DFT results

We ran r²SCAN+U on Ce6 O12 W1 in R-3 and found that its EFG Vzz (W) is -11.4 ×10²¹ V/m² and its electric field gradient asymmetry η at the tungsten nucleus is 0.00.
When Co1 Mn1 O7 P2 in P1 is calculated with r²SCAN+U shifted to the HSE06 gap, the n(0) is 1.70, the ε∞ is 2.89, the refractive index at 589 nm is 1.72, the static electronic birefringence is 0.025, the birefringence at 589 nm is 0.027 and the Vd is 66.
When Ca1 Pt2 Zn2 in I4/mmm is calculated with r2SCAN, the bare Drude plasma energy is 4.70 eV, the smallest principal Drude plasma energy ħω_p is 2.61 eV, the position of the lowest plasmon resonance is 11.00 eV, the localized surface plasmon resonance quality factor −ε1/ε2 at 633 nm is 0.58, the solar energy absorption of an opaque layer is 34 % and the T_lum (film thickness 10 nm) is 28 %.
We ran r2SCAN on B1 Nb2 in I4/mcm and found that its orbital-resolved DOS at EF for Nb 4d (eV⁻¹ per Nb atom) is 0.71 and its orbital-resolved DOS at EF for B 2p (eV⁻¹ per B atom) is 0.092.
We ran r2SCAN on Cu5InGe in P4/mmm and found that its Re(ε) at 633 nm is -10 and its imaginary permittivity ε″ at 633 nm is 8.5.
We ran r2SCAN on Ca2 Ga2 Ni1 in C2/m and found that its avg. Bader vol. (Ca) is 15.2 Å^3, its avg. Bader vol. (Ni) is 21.1 Å^3 and its avg. Bader vol. (Ga) is 28.6 Å^3.
We ran r2SCAN on Au14 Ga1 Mg1 in P4/mmm and found that its ħω_p is 6.77 eV, its root-mean-square Fermi velocity is 10.1 ×10⁵ m/s, its ρ0 × λ is 11.4 ×10⁻¹⁶ Ω m², its ħω_p,min is 6.67 eV, its Drude plasma energy (maximum over directions) is 6.82 eV and its resistivity–mean free path product along the best axis is 11.3 ×10⁻¹⁶ Ω m².
When Al4 Ir1 Y1 in Cmcm is calculated with r2SCAN, the N(EF) including spin-orbit coupling is 0.28 per eV per atom and the cohesion energy calculated with SO coupling is 4.87 eV atom⁻¹.
We ran r²SCAN+rVV10 on Ga1 Mg1 Te3 in P21/m and found that its first-neighbor distance r(Ga–Te) is 2.59 Å and its first-neighbor distance r(Mg–Te) is 2.84 Å.
We ran r2SCAN on Au4 Mg2 Y1 Zn1 in R-3m and found that its calculated SOC-corrected band gap is 0.00 eV.
When Hf3Pt12Au in P4/mmm is calculated with r2SCAN, the calculated band-gap energy is 0.00 eV.
When Ca1 Ga2 Mg1 Pd1 in Imm2 is calculated with r2SCAN (remark: metallic, and in good metals electrons carry most of the heat), the bulk-to-shear modulus ratio is 3.24, the speed of sound (longitudinal) is 4.28 km s⁻¹, the transverse acoustic velocity is 2.00 km s⁻¹, the average sound velocity is 2.25 km s⁻¹, the θ_Debye is 246 K and the minimum lattice thermal conductivity κ_min is 0.62 W/mK.
We ran r2SCAN on Ge2 Ru2 Sm1 in I4/mmm and found that its orbital-resolved DOS at EF for Sm 5d (eV⁻¹ per Sm atom) is 0.52, its orbital-resolved DOS at EF for Ru 4d (eV⁻¹ per Ru atom) is 0.54, its orbital-resolved DOS at EF for Ge 4s (eV⁻¹ per Ge atom) is 0.027 and its orbital-resolved DOS at EF for Ge 4p (eV⁻¹ per Ge atom) is 0.16.
When Nd1 S3 Tm1 in P21/m is calculated with r2SCAN, the elastic constant C46 is -3.5 GPa.
When Co2 La4 Ni1 in I-42d is calculated with r2SCAN, the hyperbolic bandwidth is 0.00 eV and the average interband ε₂ between 800 and 2500 nm is 51.
We ran r2SCAN on Cs2HgPdF6 in I4/mmm and found that its formation energy from the elements is -2.16 eV atom⁻¹.
We ran GW (G₀W₀@r²SCAN) on Cd2 Hg2 Te5 Zn1 in I-4m2 and found that its calculated band-gap energy is 0.89 eV.
We ran r2SCAN on K4 O5 Tc1 in I4 and found that its E above hull is 0.0 meV/atom, its cohesive energy is 4.11 eV atom⁻¹ and its ρ is 3.17 g/cc.
When TiIrGa2 in Cmcm is calculated with r2SCAN, the avg. Bader vol. (Ti) is 11.1 Å^3, the avg. Bader vol. (Ir) is 22.6 Å^3 and the avg. Bader vol. (Ga) is 14.3 Å^3.
When Gd1 Li1 Pt4 in F-43m is calculated with r2SCAN, the imaginary part of the interband dielectric function at 3 eV is 13 and the imaginary part of the interband dielectric function at 5 eV is 6.1.
We ran r²SCAN+rVV10 on Ba1 Nd2 S4 in Pnma and found that its volume per atom is 26.7 Å^3/atom.
When SrNiF4 in Cmc21 is calculated with r²SCAN+U, the effective mass of holes in the c direction is 5.9 m_e.
We ran r2SCAN on As4 Be1 Cd1 Si2 in I-4 and found that its bulk modulus B0 is 75 GPa.
When Fe2 O7 P1 V1 in Cm is calculated with r²SCAN+U, the magnetic ordering (Curie) temperature is 13 K, the MFA critical temperature Tc is 24 K, the Weiss temperature is 24 K, the magnon bandwidth is 6.3 meV, the spin-wave stiffness is 3.8 meV Å² and the exchange stiffness constant is 0.10 pJ/m.